Computed values

| Formula | Case | Functional | Remark | ΔE$_{max}$ of the proposed path (covered − clean surface, gas-phase reference) [eV] |
|---|---|---|---|---|
| MoBr$_{4}$* → MoBr$_{3}$* + Br* on Mo(110) already carrying 23.2 × 10¹⁴ B adatoms/cm² | surface cell area 1.12 nm² | optB88-vdW//rev-vdW-DF2 | the same calculation in rev-vdW-DF2 missed its lab check on clean surfaces' barriers; the clean surface's value is doubtful; no saddle was found on the path | 4.80 |